Calculated properties

[r²SCAN] orthorhombic cesium nickel sulfide (Cs₂Ni₃S₄) (Fmmm), neutral S monovacancy (V_S), supercell of 36 atoms: calculated widest gap near the Fermi level = 0.928 eV, calculated gap between filled and empty levels = 0.928 eV
[SevenNet-l3i5+D3(BJ) (machine-learned potential)] rhombohedral Sr₂TeBr₂ (R3̄m): elastic constant C44 = 8.59 GPa, Poisson's ratio (Hill average) = 0.288
[r²SCAN] Ta2NiPd3Au2 (C222): density = 15.35 g/cm³, mean distance to the nearest neighbour = 2.755 Å, lattice constant a = 5.565 Å, lattice constant b = 7.909 Å, lattice constant c = 5.575 Å, mean distance from Pd to its 12 nearest neighbours = 2.792 Å
[r²SCAN] beta-HgS (F-43m), Rh substituting for Hg, 1 in 16: calculated gap between filled and empty levels = 0.000 eV
[HSE] monoclinic Zn₇S₆Se (Cm), neutral S self-interstitial (Sᵢ), supercell of 28 atoms: calculated widest gap near the Fermi level = 2.863 eV, calculated gap between filled and empty levels = 2.863 eV
[GGA-PBEsol] Pt2Ni8Ga (C2/m), (001) surface, 10.9 Å film: density of states within about 0.2 eV of the Fermi level = 1.511 states/eV per atom, spin polarisation near the Fermi level = -56.87 %, largest spin moment on one atom = 0.600 μB
[r2SCAN+SOC] orthorhombic intermetallic La₄Pt₃Cu (Pmm2), substitutional Al on the Pt site (Al_Pt) (site 3 of 3), 1 out of 12 (remark: doubtful: it includes the strain energy of another functional's geometry): substitution energy = 1.92 eV
[HSE] tetragonal intermetallic W₃MoCr₂ (P4/mmm) (remark: doubtful: it includes the strain energy of another functional's geometry): formation energy = 0.34 eV per atom
[HSE] MgCdO2 (Pmmn), neutral Cd-on-Mg antisite, 32-atom cell: mean outward shift of the defect site's first shell of neighbours = 0.117 Å, largest shift of a host atom = 0.135 Å
[GGA-PBEsol] Ba2LaCu5S6 (C2/m), Sb substituting for S (3-fold site), 1 in 12 (remark: doubtful: it relaxed to a cell whose proportions differ from the given one's by over 8%): substitution energy = 2.14 eV
[SevenNet-0 (machine-learned potential)] MnPt4Co2Ni2 (Immm): transverse speed of sound in a polycrystal = 1.847 km/s, elastic Debye temperature = 261.8 K
[HSE] tetragonal intermetallic Y₅ScCu₄ (P4/mmm): density of states within about 0.2 eV of the Fermi level = 0.676 states/eV per atom
[HSE] K2B2S7 (P-1), neutral S vacancy (site 2 of 4), 44-atom cell, from the pure elements (remark: doubtful: it includes the strain energy of another functional's geometry): formation energy = 0.81 eV
[HSE] monoclinic intermetallic Zr₅Sc₃Pb₈ (Cm): density of states within about 0.4 eV of the Fermi level = 0.393 states/eV per atom
[r²SCAN] triclinic SnSiGe₂ (P1), neutral Ge monovacancy (V_Ge) (site 3 of 8), supercell of 32 atoms: mean outward shift of the defect site's first shell of neighbours = -0.481 Å, largest shift of a host atom = 1.984 Å
[BEEF-vdW] CuBSSe (Cc), (010) surface, 7.2 Å film: electron affinity = 4.07 eV
[r2SCAN-L] Cu11Sb3 (Pm), neutral Cu-on-Sb antisite (site 1 of 3), 28-atom cell: density of states within about 0.4 eV of the Fermi level = 0.277 states/eV per atom
[Hartree-Fock] alpha-magnesium sesquicarbide: volume = 13.0 Å³ per atom
[r²SCAN] Nb2MoCrN4 (C2/m), neutral Cr-on-Nb antisite, 32-atom cell (remark: doubtful): mean outward shift of the defect site's first shell of neighbours = -0.048 Å, largest shift of a host atom = 0.126 Å
[HSE] (100)-oriented monoclinic Al₆P₅Sb surface (C2), 11.8 Å thick film: electron affinity = 4.23 eV
[GGA-PBEsol] orthorhombic mercury zinc sulfide (HgZnS₂) (Pna2₁), substitutional P on the S site (P_S) (site 1 of 2), 1 out of 16: substitution energy = 1.89 eV
[r²SCAN] orthorhombic intermetallic Mg₄La₂PdPt (Amm2): mean distance from Pt to its 9 nearest neighbours = 2.895 Å
[GGA-PBEsol] YPtAuIn (F-43m), Ag substituting for Au, 1 in 8: substitution energy = 0.49 eV
[HSEsol] Cu2GeTe3 (Cm): density of states within about 0.4 eV of the Fermi level = 0.088 states/eV per atom
[HSEsol] SrPtH4 (Immm): calculated band gap = 2.30 eV
[HSE12s] Cd2Hg2ZnS5 (Cm), (010) surface, 6.1 Å film: calculated smallest direct gap = 2.414 eV
[r2SCAN+SOC] (112̄0)-oriented rhombohedral TaTi₃C₂N₂ surface (R3̄m), 7.6 Å thick film: work function = 3.49 eV
[r²SCAN] HfVGa, (100) film, about 9 Å thick (on the ordered crystal's own axes), with In for the outermost Ga: density of states within about 0.2 eV of the Fermi level = 0.967 states/eV per atom
[r²SCAN] rhombohedral sodium indium chloride (Na₃InCl₆) (R3), substitutional Pb on the Na site (Pb_Na) (site 3 of 3), 1 out of 9: substitution energy = 3.02 eV
[r²SCAN] (110)-oriented tetragonal GeSi₂ surface (I4₁/amd), 5.5 Å slab, dangling bonds saturated with H (remark: doubtful: the cells may differ in a second way, such as a distortion that only some of them made, so their differences needn't come from the stated change): ionization energy = 5.45 eV
[HSE12s] (001)-oriented triclinic copper(II) tantalate surface (P1̄), 5.9 Å thick film (remark: not the ground state): electron affinity = 1.73 eV
[r²SCAN] Ca6SiGeO2 (Fm-3m): shear modulus (Hill average) = 55.64 GPa, Young's modulus (Hill average) = 130.0 GPa, Poisson's ratio (Hill average) = 0.168, longitudinal speed of sound in a polycrystal = 6.859 km/s, transverse speed of sound in a polycrystal = 4.333 km/s, elastic Debye temperature = 515.2 K